Computed values

| compound | case | functional | remark | vacuum-level shift ΔE_vac from the unmodified surface, with the slab-interior potential as reference [eV] |
|---|---|---|---|---|
| hydroxylated (-111)-oriented monoclinic ZrO2 with 4.5 bridging OH nm⁻², plus 0.8 adsorbed HCl nm⁻² | 1.33 nm² cell | RPBE//r2SCAN+rVV10 | a rebuilt layer, which a real surface needn't reach | 0.26 |
| α-quartz SiO2(0001), 9.7 geminal silanols/nm², after 6.3 OH/nm² were exchanged for Cl | 1.44 nm² cell | RPBE//r2SCAN+rVV10 | a rebuilt layer, which a real surface needn't reach | 0.36 |
| F-bearing fluorinated hexagonal La2O3(0001), restructured, after each of 2.5 O per nm² was replaced by 2 F | 1.20 nm² cell | HSE06//r2SCAN+rVV10 | a rebuilt layer, which a real surface needn't reach | 0.18 |
| (001) surface of anatase TiO2, initially bare, after O→S exchange of 7.0 per square nanometre | 1.28 nm² cell | RPBE//r2SCAN+rVV10 | the starting surface has a lower form | 1.37 |